{"compound": "N dangling bond (backed by two Ga and one Al) with added H near the interface of SiO2 on the polar faces of Al0.25Ga0.75N", "system": "1.1 Å into the Al0.25Ga0.75N from interface 2, the N face, (000-1), of Al0.25Ga0.75N against SiO2", "method": "HSE06 hybrid DFT", "remark": "one site in one model; a lower structure may be missing; not checked against measurements", "binding energy (positive if bound) relative to interstitial H 4.8 Å into the Al0.25Ga0.75N (Fermi level at the VBM of Al0.25Ga0.75N) [eV]": 1.62, "binding energy (positive if bound) relative to interstitial H 4.8 Å into the Al0.25Ga0.75N (Fermi level at mid-gap of Al0.25Ga0.75N) [eV]": 3.37, "binding energy (positive if bound) relative to interstitial H 4.8 Å into the Al0.25Ga0.75N (Fermi level at the CBM of Al0.25Ga0.75N) [eV]": 1.83}